Calculated properties

Compound; Symmetry; System; Method; Remark; Static εr; measured
orthorhombic Be1 Se3 Te2 Zn4; Imm2; -1.5% uniaxial deformation along [010]; PBEsol; doubtful; 10.4; -
cubic Ba1 Lu2 Se4; Fd-3m; -; r²SCAN; -; 12.8; -
SrZnB2O5; C2; -; r²SCAN; -; 7.9; -
monoclinic ordered Sc0.5Al0.25Ga0.25N; C2/m; -; PBEsol; -; 37.1; -
tetragonal Ba2 Na1 O4 Sc1; P4/mmm; -; LDA; doubtful; 30.1; -
orthorhombic Au1 Rb1 S1; Cmcm; -; r²SCAN+D3(BJ); -; 7.6; -
AgAlCl4; I-4; -; SG4; -; 4.7; -
scheelite-type calcium tungstate; -; +2% uniaxial deformation along [001]; r²SCAN; -; 10.3; unstrained CaWO4 (I41/a): static permittivity = 10 (ceramic, microwave frequency)